Calculated properties

Crystal	Case	Functional	Remark	Result
CoAl(110) slab with one W atom substituted at the Al site 2.1 Å below its Al/Co-terminated surface	-	RPBE on rescaled rev-vdW-DF2 geometries	the same calculation in rev-vdW-DF2 missed its lab check on pure metals	W-for-Al substitution energy vs. solid tungsten and aluminum 0.94 eV; energy of segregation from the corresponding site 4.1 Å deep to this site (negative if favorable) -0.54 eV
ferromagnetic Co(0001) with one Co atom at a depth of 4.0 Å replaced by S	-	RPBE on rescaled rev-vdW-DF2 geometries	the same calculation in rev-vdW-DF2 missed its lab check on pure metals	formation energy of substitutional S from gaseous H2S, yielding H2 gas and ferromagnetic bulk Co 1.16 eV
Nb_Co in CoSi2(111) (Si-terminated, site depth 0.7 Å)	-	BEEF-vdW on rescaled rev-vdW-DF2 geometries	the same calculation in rev-vdW-DF2 missed its lab check on pure metals; the thin clean slab is slightly more stable with its upper planes slid	Nb-on-Co substitutional formation energy E_form with chemical potentials from the elemental solids (Co ferromagnetic) 1.19 eV; energy of segregation from the corresponding site 3.8 Å deep to this site (negative if favorable) -0.71 eV
substitutional Al at a lattice site 0.7 Å below the stepped Mo(321) surface	-	rev-vdW-DF2	this method missed its lab check on pure metals	Al-for-Mo substitution energy vs. solid aluminum and molybdenum -1.28 eV; energy of segregation from the corresponding site 4.0 Å deep to this site (negative if favorable) -0.80 eV
As in place of one Si atom 4.5 Å below the Si-terminated hexagonal MoSi2(10-11) surface	-	BEEF-vdW on rescaled rev-vdW-DF2 geometries	the same calculation in rev-vdW-DF2 missed its lab check on pure metals	substitutional impurity formation energy (μ_As set by gaseous AsH3 minus 3/2 H2, μ_Si by bulk solid Si) 0.28 eV
Mo_Cu in CuAl2(001) (θ phase, Al-terminated, site depth 3.5 Å)	-	BEEF-vdW on rescaled rev-vdW-DF2 geometries	the same calculation in rev-vdW-DF2 missed its lab check on pure metals	Mo-for-Cu substitution energy vs. solid molybdenum and copper 1.21 eV
substitutional mercury on an palladium site in a-Pd78Cu6Si16	mean over sites	RPBE on r2SCAN geometries	not checked against measurements; a learned potential made the glass	ΔE_sub, reference: bulk Hg, bulk Pd 0.88 eV
substitutional Hf impurity at a lattice site 1.9 Å beneath the (100) surface of Pd	-	rev-vdW-DF2	this method missed its lab check on pure metals	Hf-for-Pd substitution energy vs. solid hafnium and palladium -4.42 eV; energy of segregation from the corresponding site 3.9 Å deep to this site (negative if favorable) -0.25 eV
substitutional O impurity at a lattice site 0.7 Å beneath the (10-10) surface of Ru	O relaxes off the site	r2SCAN+rVV10 on rescaled rev-vdW-DF2 geometries	the same calculation in rev-vdW-DF2 missed its lab check on pure metals; metastable, as the impurity lies lower away from the site	ΔE for host + H2O(g) → host with O replacing one Ru + H2(g) + Ru(s) 1.22 eV; energy of segregation from the corresponding site 4.6 Å deep to this site (negative if favorable) -2.58 eV
CoSi(100) slab with one Br atom substituted at the Co site 3.0 Å below its Co/Si-terminated surface	-	r2SCAN+rVV10 on rescaled rev-vdW-DF2 geometries	the same calculation in rev-vdW-DF2 missed its lab check on pure metals; the slab may have a lower magnetic state; the clean slab may be magnetic; metastable, as a structure with a displaced host atom lies over 1 eV lower	substitution energy with Br referenced to HBr(g) − ½ H2(g) and Co to ferromagnetic bulk Co 6.61 eV
Ga_Ni defect 2.1 Å beneath the Al/Ni-terminated (110) surface of NiAl	-	BEEF-vdW on rescaled rev-vdW-DF2 geometries	the same calculation in rev-vdW-DF2 missed its lab check on pure metals	Ga_Ni defect formation energy with chemical potentials from gas-phase GaH3 minus 3/2 H2 for Ga and the ferromagnetic elemental solid for Ni 0.16 eV; energy of segregation from the corresponding site 4.2 Å deep to this site (negative if favorable) -0.41 eV
single O-for-Al substitution in the terminating Al plane of RuAl(100)	O relaxes off the site	r2SCAN+rVV10 on rescaled rev-vdW-DF2 geometries	the same calculation in rev-vdW-DF2 missed its lab check on pure metals; metastable, as the impurity lies lower away from the site	ΔE for host + H2O(g) → host with O replacing one Al + H2(g) + Al(s) 2.47 eV; energy of segregation from the corresponding site 5.8 Å deep to this site (negative if favorable) -2.50 eV
Ti in place of one Si atom 4.6 Å below the Si/Ti-terminated C54-TiSi2(131) surface	axes a < b < c	RPBE on rescaled rev-vdW-DF2 geometries	the same calculation in rev-vdW-DF2 missed its lab check on pure metals	Ti-for-Si substitution energy vs. solid titanium and silicon 0.84 eV
O in place of one Al atom 2.5 Å below the Al/Sc-terminated Al3Sc(111) surface	O relaxes off the site	r2SCAN+rVV10 on rescaled rev-vdW-DF2 geometries	the same calculation in rev-vdW-DF2 missed its lab check on pure metals; metastable, as the impurity lies lower away from the site	ΔE for host + H2O(g) → host with O replacing one Al + H2(g) + Al(s) 0.23 eV; energy of segregation from the corresponding site 4.9 Å deep to this site (negative if favorable) -0.19 eV
Mn in place of one Cu atom 1.2 Å below the Cu(110) surface	-	r2SCAN+rVV10 on rescaled rev-vdW-DF2 geometries	the same calculation in rev-vdW-DF2 missed its lab check on pure metals	substitutional formation energy referenced to a free Mn atom and solid Cu -3.39 eV; energy of segregation from the corresponding site 3.7 Å deep to this site (negative if favorable) -0.10 eV
substitutional Ag at a top-layer Si site of the Si-terminated tetragonal WSi2(112) surface	-	BEEF-vdW on rescaled rev-vdW-DF2 geometries	the same calculation in rev-vdW-DF2 missed its lab check on pure metals	Ag-for-Si substitution energy vs. solid silver and silicon 0.46 eV; energy of segregation from the corresponding site 4.4 Å deep to this site (negative if favorable) -2.70 eV
substitutional W impurity at a lattice site 1.8 Å beneath the (100) surface of Rh	-	BEEF-vdW on rescaled rev-vdW-DF2 geometries	the same calculation in rev-vdW-DF2 missed its lab check on pure metals	W-for-Rh substitution energy vs. solid tungsten and rhodium -1.32 eV; energy of segregation from the corresponding site 3.7 Å deep to this site (negative if favorable) -0.49 eV
substitutional rhodium on an ruthenium site in a-Ru70Ta30	mean over sites	RPBE on r2SCAN geometries	not checked against measurements; a learned potential made the glass	ΔE_sub, reference: bulk Rh, bulk Ru -0.27 eV
single Al_Si defect 1.5 Å beneath the Si-terminated IrSi(011) surface	axes b < a < c	rev-vdW-DF2	this method missed its lab check on pure metals	Al-for-Si substitution energy vs. solid aluminum and silicon 0.28 eV; energy of segregation from the corresponding site 4.5 Å deep to this site (negative if favorable) 0.05 eV
As in place of one Ni atom 3.3 Å below the Ni/Si-terminated NiSi(010) surface	axes b < a < c	RPBE on rescaled rev-vdW-DF2 geometries	the same calculation in rev-vdW-DF2 missed its lab check on pure metals	As_Ni defect formation energy with chemical potentials from gas-phase AsH3 minus 3/2 H2 for As and the ferromagnetic elemental solid for Ni 2.92 eV; energy of segregation from the corresponding site 5.0 Å deep to this site (negative if favorable) -0.13 eV
Si in place of one Ti atom 5.1 Å below the Si/Ti-terminated Ti5Si3(0001) surface	Si relaxes off the site	RPBE on rescaled rev-vdW-DF2 geometries	the same calculation in rev-vdW-DF2 missed its lab check on pure metals	Si-for-Ti substitution energy vs. solid silicon and titanium 2.27 eV
Ni in place of one Si atom 1.9 Å below the Si-terminated NbSi2(10-12) surface	-	r2SCAN+rVV10 on rescaled rev-vdW-DF2 geometries	the same calculation in rev-vdW-DF2 missed its lab check on pure metals	substitution energy relative to bulk Si and ferromagnetic bulk Ni 1.14 eV; energy of segregation from the corresponding site 4.1 Å deep to this site (negative if favorable) -0.31 eV
substitutional Cl impurity at a lattice site 1.8 Å beneath the (100) surface of Ir	-	RPBE on rescaled rev-vdW-DF2 geometries	the same calculation in rev-vdW-DF2 missed its lab check on pure metals; the real surface reconstructs, unlike this one; metastable, as the impurity lies over 1 eV lower away from the site	substitution energy of Cl for Ir (Cl referenced to gas-phase HCl minus ½ H2, Ir to solid Ir) 5.66 eV; energy of segregation from the corresponding site 3.8 Å deep to this site (negative if favorable) 0.20 eV
Zr on Ta's site in amorphous Ta2N	mean over sites	PBEsol on r2SCAN geometries	not checked against measurements; a learned potential made the glass	ΔE_sub, reference: bulk Zr, bulk Ta -0.55 eV